[r2SCAN + SOC] orthorhombic Ag₂InF₅ (Cmcm, orthorhombic), electrons in the conduction band: Seebeck coefficient at 600 K (doping 1e+18 per cm³) = -501 μV/K, Seebeck coefficient at 600 K (doping 1e+19 per cm³) = -305 μV/K, Seebeck coefficient at 600 K (doping 1e+20 per cm³) = -130 μV/K
[HSE06 + SOC] orthorhombic BaAgScSe₂S (Cmcm, orthorhombic), electrons in the conduction band: Seebeck coefficient at 600 K (doping 1e+18 per cm³) = -557 μV/K, Seebeck coefficient at 600 K (doping 1e+19 per cm³) = -361 μV/K, Seebeck coefficient at 600 K (doping 1e+20 per cm³) = -179 μV/K, Seebeck coefficient at 600 K (doping 1e+21 per cm³) = -63 μV/K